First-principles data

amorphous 1:3:2 indium-gallium-zinc oxide, O atom (bonded to 1 In and 2 Ga at 1.82 to 2.23 Å), defect-free, melt-quenched sample 2
functional: r²SCAN with semicore states
remark: such values missed their lab check; a learned potential made the glass
¹⁷O quadrupole coupling constant (C_Q): 6.08 MHz

Cl<sub>2</sub> adsorbed on Si-CH<sub>3</sub>-terminated a-SiO<sub>2</sub> (4.1 Si-CH<sub>3</sub> nm⁻²), molecular adsorption, coverage 0.69 nm⁻²
functional: r²SCAN+rVV10
remark: not checked against measurements; one small patch, and a learned potential made the glass; at best metastable, as a reacted form is lower in r2SCAN+rVV10
adsorption energy, negative when adsorption is favourable: -0.39 eV

gaseous Co(acac)3, acac: acetylacetonato
functional: PBE0-D3(BJ)
r(Co-O) between the central atom and the ligand: 1.875 Å
intrinsic atomic orbital (IAO) charge of the central Co atom: 1.35 e
central-atom Co charge from Bader charge analysis: 1.58 e

w-AlN, Ca<sub>Al</sub> center, charge state -1, free-carrier scattering neglected, defect concentration 1 × 10²⁰ cm⁻³, directionally averaged
functional: HSE06 (partly with r²SCAN force constants) + T-matrix and Boltzmann transport
remark: the same calculation in r2SCAN missed its lab check on dopants that give free carriers; the defect's scattering is probably a little low
phonon thermal conductivity at 200 K: 242 W/m-K
phonon thermal conductivity at 400 K: 123 W/m-K
phonon thermal conductivity at 600 K: 85.3 W/m-K

non-crystalline HfO<sub>2</sub> with 6.7 surface OH groups per square nanometer, reaction O-[C4H12NSi]* + Hf(MeCp)2Me(OMe) → O-Hf(MeCp)2(OMe)* + [C4H12NSi]Me (Hf(MeCp)2Me(OMe) = methoxo(methyl)bis(methylcyclopentadienyl)hafnium) at a full inhibitor layer of bis(dimethylamino)dimethylsilane (bound by SiMe2(NMe2)2 + H* → SiC4H12N* + C2H7N; 1.7 per nm²), less one molecule per cell,, cell footprint 1.19 nm²
functional: HSE06-D3(BJ)//r²SCAN+rVV10
remark: not checked against measurements; one patch of a glass that a learned potential made; other bonds change too
energy change of reaction from isolated reactants to adsorbed products: -1.56 eV
net reaction energy with reactants and products at infinite separation: -0.34 eV

fluorinated m-ZrO<sub>2</sub>(-111) with 18.0 F/nm², reaction Zr* + 4 F* + 2 HBr(g) → Zr vacancy + ZrF2Br2(g) + 2 HF(g) at a top Zr atom (originally bonded to already come out onto the surface, 6.4 Å from its site, and has 6 F), surface: rebuilt, cell area: 1.33 nm²
functional: RPBE//r²SCAN+rVV10
remark: r2SCAN+rVV10 missed its lab check on which materials etch; the surface has many rebuilt forms, and lower ones may exist; the surface is metastable, as it has a lower form
ΔE<sub>rxn</sub> per atom removed (overall reaction): 1.37 eV

AlHMe2 adsorbed on bare RuAl(110), coverage 1.00 per nm², reacted: split into AlC2H6 (on Ru) and H (on Ru), 1 Al-H bond opened
functional: r²SCAN+rVV10
remark: this method missed its lab check; counts from the monomer, though the vapour can be largely dimers; other products may be lower
reactive chemisorption energy, gas-phase reference (negative = exothermic): -3.36 eV

wurtzite ZnO in P63mc, Cu on Zn's site next to a vacancy of O, in its lowest form at each charge
functional: DFT (r2SCAN)
remark: not checked against measurements
ΔV<sub>rel</sub> (q = -1, E<sub>F</sub> = E<sub>V</sub>): -12.8 Å^3
V<sub>rel</sub> (q = -1, E<sub>F</sub> = CBM): -14.4 Å^3
strain derivative of the defect formation energy, dE_f/dε, for biaxial tension in the (001) plane, q = -1, E<sub>F</sub> at the VBM: 151 meV/%
strain derivative of the defect formation energy for uniaxial stress along [100] (tensile strain positive), charge state -1, E<sub>F</sub> at the VBM, minimum over defect orientations: 28 meV/%
strain coefficient of the formation energy (tension positive) for uniaxial loading along [100] with free lateral relaxation, most positive over orientations, charge -1, Fermi level at E<sub>V</sub>: 46 meV/%